{"formula": "La3Al2I4", "sg": "P3m1", "xc": "r2SCAN, for the best-conducting or the mean polarisation", "remark": "above a zero of ε1 at 0.61 eV that is too damped to count", "energy of the lowest-lying plasmon mode for the most conducting or the mean polarization [eV]": 13.89}
{"formula": "CaLa2PdAu5In3", "sg": "I-4m2", "xc": "r2SCAN, for the best-conducting or the mean polarisation", "remark": "above a zero of ε1 at 2.94 eV that is too damped to count", "energy of the lowest-lying plasmon mode for the most conducting or the mean polarization [eV]": 11.77}
{"formula": "Sr4V3O10", "sg": "I4/mmm", "xc": "r2SCAN, for the best-conducting or the mean polarisation", "energy of the lowest-lying plasmon mode for the most conducting or the mean polarization [eV]": 1.32}
{"formula": "K3Mo4O12", "sg": "Im-3m", "xc": "r2SCAN, for the best-conducting or the mean polarisation", "energy of the lowest-lying plasmon mode for the most conducting or the mean polarization [eV]": 1.97}
{"formula": "ThSi₂", "sg": "P6/mmm", "xc": "r2SCAN, for the best-conducting or the mean polarisation", "remark": "above a zero of ε1 at 3.50 eV that is too damped to count", "energy of the lowest-lying plasmon mode for the most conducting or the mean polarization [eV]": 15.60}
{"formula": "Ca₁₁Bi₂O₁₁", "sg": "C2/m", "xc": "r2SCAN, for the best-conducting or the mean polarisation", "energy of the lowest-lying plasmon mode for the most conducting or the mean polarization [eV]": 2.52}
{"formula": "Mg₄B₂O₃", "sg": "P-3m1", "xc": "r2SCAN, for the best-conducting or the mean polarisation", "energy of the lowest-lying plasmon mode for the most conducting or the mean polarization [eV]": 1.12}
{"formula": "La₄TiNb₄O₁₅", "sg": "R-3c", "case": "wavelength: 633, thickness: 10", "xc": "r2SCAN, for the best-conducting or the mean polarisation", "remark": "above a zero of ε1 at 1.97 eV that is too damped to count", "energy of the lowest-lying plasmon mode for the most conducting or the mean polarization [eV]": 13.53}